First-principles data

crystal	symmetry	case	method	remark	highest zone-center phonon frequency [cm-1]
AuCl6Zr	P-1	-	rVV10	without LO-TO splitting	327
TaW8Zr	P-1	-	DFT (PBEsol)	without LO-TO splitting	275
iron rhodium	Pmma	-	DFT (PBEsol)	not the ground state; without LO-TO splitting	247
Cd2STe	Pmn2_1	-	r2SCAN meta-GGA	without LO-TO splitting	267
hafnium ditelluride	P6_3mc	+2% biaxial strain in the (0001) plane, other dimensions held	optB88-vdW	without LO-TO splitting	169
CdPb3SSe3	Imm2	-	rVV10	without LO-TO splitting	202
Cu3Ir2Pt	P-6m2	+2.25% biaxial strain in the (0001) plane, other dimensions held	HSE06 hybrid DFT	without LO-TO splitting	211
Br2PtS	P2_1/m	-2% biaxial strain in the (100) plane	rVV10	without LO-TO splitting	369
AuIn2Pd	Fm-3m	on the lattice of PdNiIn2	PET-OMAD-S (machine-learned potential)	without LO-TO splitting	168
Sc2PdGa3	P3m1	-	DFT (PBEsol)	without LO-TO splitting	242
lanthanum aluminate	Imma	-	r2SCAN meta-GGA	without LO-TO splitting	767
InIr2Ti	Fm-3m	-	GAM	without LO-TO splitting	223
GeSi4Sn3	Pmm2	-	GFN1-xTB (tight binding)	without LO-TO splitting	476
Al3As5In2	Imm2	-	r2SCAN meta-GGA	without LO-TO splitting	356
S3Se3SiSn2	P3m1	on the lattice of Sn2GeS3Se3	HSE06+D3(BJ)	without LO-TO splitting	469
AlSi2Zr2	C2/c	-	PET-OMat-S (machine-learned potential)	without LO-TO splitting	437
Sr2Ag2PAs	P-6m2	at 4 GPa	optB86b-vdW	without LO-TO splitting	246
Z-phase CrNTa	P4/nmm	+1.5% biaxial strain in the (001) plane	optB88-vdW	without LO-TO splitting	575
IrLiSe2	P-3m1	-	DFT (PBEsol)	without LO-TO splitting	325
LaCaNiCu	Amm2	-	DFT (PBEsol)	without LO-TO splitting	186
YbHgSn	P63mc	-1% biaxial strain in the (0001) plane	MACE-MPA-0 (machine-learned potential)	without LO-TO splitting	138
CdLaY2	Pmm2	-	DFT (PBEsol)	without LO-TO splitting	142
BaRh2Cu3	P6/mmm	-	SevenNet-0 (machine-learned potential)	without LO-TO splitting	250
BaBrHO	P6_3mc	on the lattice of SrHOBr	DFT (PBEsol)	without LO-TO splitting	3613